{"compound": "ZrSn3Te7S", "space_group": "Pm", "method": "rev-vdW-DF2", "cell volume per atom [Å³/atom]": 30.8}